{"formula": "interstitial C near SiO2 on the (0001) and (000-1) faces of 4H-SiC", "case": "2.1 Å into the amorphous SiO2 from interface 1, the Si face, (0001), of 4H-SiC against SiO2, bonded to 1 O at charge +2, bonded to 1 H + 1 O + 1 Si at charge -1", "xc": "HISS", "remark": "one site in one model; its rebonding leaves an atom further out short of a bond; the defect moves or rebonds away from this site; its depth differs with its charge; the same calculation in HSE06 missed its lab check", "ε(+2/0) − E_VBM, 4H-SiC [eV]": 1.25}